Computed values

We ran DFT-r2SCAN on a-HfO2 with a LuNb overlayer (remark: a learned potential made the glass; this method failed a lab check: effective work function on HfO₂) and found that its effective work function of the metal on the dielectric is 3.33 eV. We ran DFT-r2SCAN on TiV on amorphous HfO2 (remark: a learned potential made the glass; this method failed a lab check: effective work function on HfO₂) and found that its effective work function of the metal on the dielectric is 3.70 eV. When Ti3Ir on amorphous HfO2 is calculated with DFT-r2SCAN (remark: a learned potential made the glass; this method failed a lab check: effective work function on HfO₂), the effective work function of the metal on the dielectric is 3.54 eV. When a-Al2O3 with an Os3Mn overlayer is calculated with DFT-r2SCAN (remark: a learned potential made the glass; this method failed a lab check: effective work function on HfO₂), the effective work function of the metal on the dielectric is 4.54 eV. We ran DFT-r2SCAN on a-ZrO2 with a Ta3Ag overlayer (remark: a learned potential made the glass; this method failed a lab check: effective work function on HfO₂) and found that its effective work function of the metal on the dielectric is 3.90 eV. When a-SiO2 with an IrRu overlayer is calculated with DFT-r2SCAN (remark: a learned potential made the glass), the effective work function of the metal on the dielectric is 4.56 eV, the vacuum WF of the gate electrode with the dielectric removed is 4.80 eV and the unrelaxed work of separation is 0.742 J m⁻². We ran DFT-r2SCAN on a-ZrO2 with a RuTi overlayer (remark: a learned potential made the glass; this method failed a lab check: effective work function on HfO₂) and found that its effective work function of the metal on the dielectric is 3.89 eV. When a-ZrO2 with a PbPd overlayer is calculated with DFT-r2SCAN (remark: a learned potential made the glass; this method failed a lab check: effective work function on HfO₂), the effective work function of the metal on the dielectric is 4.20 eV. We ran DFT-r2SCAN on a-ZrO2 with a HfMn overlayer (remark: a learned potential made the glass; this method failed a lab check: effective work function on HfO₂) and found that its effective work function of the metal on the dielectric is 3.76 eV. We ran DFT-r2SCAN on Pt3Tc on amorphous Al2O3 (remark: a learned potential made the glass; this method failed a lab check: effective work function on HfO₂) and found that its effective work function of the metal on the dielectric is 5.10 eV. When La3Sb on amorphous ZrO2 is calculated with DFT-r2SCAN (remark: a learned potential made the glass; this method failed a lab check: effective work function on HfO₂), the effective work function of the metal on the dielectric is 3.52 eV. We ran DFT-r2SCAN on Mn3Zn on amorphous HfO2 (remark: a learned potential made the glass; this method failed a lab check: effective work function on HfO₂) and found that its effective work function of the metal on the dielectric is 3.89 eV. We ran DFT-r2SCAN on a-ZrO2 with a Ti3Bi overlayer (remark: a learned potential made the glass; this method failed a lab check: effective work function on HfO₂) and found that its effective work function of the metal on the dielectric is 3.74 eV. When a-HfO2 with a Sb3Ta overlayer is calculated with DFT-r2SCAN (remark: a learned potential made the glass; this method failed a lab check: effective work function on HfO₂), the effective work function of the metal on the dielectric is 4.55 eV. We ran DFT-r2SCAN on a-HfO2 with a Ta3Sc overlayer (remark: a learned potential made the glass; this method failed a lab check: effective work function on HfO₂) and found that its effective work function of the metal on the dielectric is 3.44 eV. We ran DFT-r2SCAN on a-Al2O3 with a HfPd overlayer (remark: a learned potential made the glass; this method failed a lab check: effective work function on HfO₂) and found that its effective work function of the metal on the dielectric is 3.81 eV.